* V2W (21-30) (P-3m1): r2SCAN WF 4.4 eV
* ordered Hg0.25Cd0.75O (Pmn21): r2SCAN cell volume per atom 17 Å³ per atom
* KY4Th3As6Te2 (R-3m): r2SCAN K0 67 GPa
* TaIr2Ga2 (I4/mmm): r2SCAN theoretical density 15.52 g/cm3, ΔE vs. competing phases 193 meV atom⁻¹, cohesive energy (E_coh) 5.98 eV/atom, density of states at the Fermi level 0.43 per eV per atom
* In2AlP3 (I-4m2): r2SCAN theoretical density 4.06 g/cm3, ΔE vs. competing phases 15 meV atom⁻¹, cohesive energy (E_coh) 3.58 eV/atom
* franklinite (zinc ferrite), (310) face: r²SCAN+U surface energy γ 1.4 J/m²
* LiCu4In (F-43m), face: (1 0 0): r2SCAN weighted surface energy of the Wulff shape 1.25 J/m², flatness of the Wulff construction 1, degree of elongation of the equilibrium particle shape 1, sphericity of the equilibrium crystal shape 0.97, E_f of a 5 nm nanoparticle 0.034 eV/atom, {100} Wulff area fraction 23 %
* YIrCuIn (F-43m), (210) surface: r2SCAN surface energy γ 1.2 J/m²